CsCu2TaSe4 in No. 40
functional: r²SCAN+rVV10
V/N: 27.1 Å^3/atom

Ta2MoTe6 in No. 8
functional: r²SCAN+rVV10
unsigned quadrupole coupling constant (QCC) of Mo: 4.12 MHz
highest nuclear quadrupole resonance frequency of molybdenum: 1.24 MHz

YbNb2O6 in C2/m
functional: r2SCAN meta-GGA
net magnetization: 0.00 μB per atom

bismuth metasilicate (Bi2SiO5) in No. 62
functional: r2SCAN meta-GGA
ΔH_f: -1.88 eV per atom

SrGe2F6 in No. 12
functional: r²SCAN+rVV10 shifted to the HSE06 gap
refractive index extrapolated to infinite wavelength: 1.64
electronic dielectric constant: 2.68
refractive index at 589 nm: 1.67
Δn(λ → ∞): 0.145
Δn at 589 nm: 0.174
V-number: 30

Sc2RhCuAl4 in No. 38
functional: r2SCAN meta-GGA
unscreened Drude plasma energy: 3.72 eV
smallest eigenvalue of the unscreened plasma frequency tensor: 2.64 eV
lowest volume plasmon energy E_p: 15.43 eV
plasmonic FOM (−Re ε/Im ε) at 633 nm: 0.12
fraction of incident sunlight absorbed by an opaque specimen: 43 %
T_lum (film thickness 10 nm): 26 %

TiMn4Ga in No. 12
functional: r2SCAN meta-GGA
DOS at E_F: 0.74 per eV per atom

Ge3SbSe6 in No. 11
functional: r²SCAN+rVV10
occupation n_4p per Se atom: 4.3
Se 4p-band center vs. E_F (occupied states): -3.05 eV

Y2PtSn2 in C2/m
functional: r2SCAN meta-GGA
elastic stiffness constant C11: 164 GPa
elastic stiffness constant C12: 58.6 GPa
elastic stiffness constant C13: 48.3 GPa
elastic stiffness constant C22: 142 GPa
elastic stiffness constant C23: 79.7 GPa
elastic stiffness constant C33: 132 GPa

Ga2BiAs in I-42d
functional: r²SCAN+rVV10
real part of the relative permittivity at 633 nm: 12
absorptive part ε_2 of the complex permittivity for 633 nm light: 17

La4CSe2S in No. 10
functional: r²SCAN+rVV10
mean interband ε″ (800–2500 nm): 11

Y2Pd3AlGe4 in No. 115
functional: r2SCAN meta-GGA
interband ε_2 at 0.5 eV: 45
interband ε_2 at 0.75 eV: 40
interband ε_2 at 1 eV: 30
interband ε_2 at 1.25 eV: 21
interband ε_2 at 1.5 eV: 19
interband ε_2 at 2 eV: 19

PbFePtO6 in No. 147
functional: r2SCAN meta-GGA
net magnetization: 0.00 μB per atom

Nb5Rh6Cu in No. 71
functional: r2SCAN meta-GGA
resistivity–mean free path product along the worst axis: 26.7 ×10⁻¹⁶ Ω m²

ScPt3Ge2 in No. 12
functional: r2SCAN meta-GGA
density of states at the Fermi level with spin-orbit coupling: 0.37 per eV per atom

TlNpS2Cl in P21/m
functional: r²SCAN+rVV10
hole mass along the b-axis: 1.7 m_0
hole effective mass along the c axis: 2.8 m_0